DFT results

Formula  Space group  System  Theory  Remark  Result
monoclinic arsenic selenide  P2_1/c  vanadium replacing arsenic, occupying 4e with 3 Se neighbours at an average 2.42 Å  DD-RSH-CAM  a further charge may be stable; this method missed its lab check  most positive thermodynamically stable charge state 1 e; lowest stable net charge -1 e
Al2SbAs  P-4m2  Mo on Al's site, an ordered alloy  hybrid DFT (HSE06)  -  most positive thermodynamically stable charge state 1 e; lowest stable net charge 0.00 e
Ga7AlAs8  F-43m  platinum replacing aluminum, alloy with ordered site occupancies  DD-RSH-CAM  -  most positive thermodynamically stable charge state 1 e; lowest stable net charge -2 e
rhombohedral perovskite LAO  -  boron replacing lanthanum  DD-RSH-CAM  a lower state may be missing  most positive thermodynamically stable charge state 1 e
Zn4SeS3  P-43m  hydrogen replacing selenium, alloy with ordered site occupancies  DD-RSH-CAM  this method missed its lab check  most positive thermodynamically stable charge state 1 e; lowest stable net charge -1 e
YAl3N4  Cm  platinum replacing yttrium, alloy with ordered site occupancies  DD-RSH-CAM  a charge may not be stable; the carriers may be the host's own  most positive thermodynamically stable charge state 3 e
MgZnO2  Pmc2_1  cerium replacing magnesium, alloy with ordered site occupancies  DD-RSH-CAM  a further charge may be stable; not checked against measurements  most positive thermodynamically stable charge state 2 e; lowest stable net charge 0.00 e
BiSbTe3  P2/m  interstitial Au, an ordered alloy  r²SCAN+rVV10 with HSE06 band edges  a lower state may be missing; a further charge may be stable; this method missed its lab check  most positive thermodynamically stable charge state 1 e; lowest stable net charge 0.00 e